## Ba2CaTe3 in P-3m1
LDA results
volume per atom: 37 A^3/atom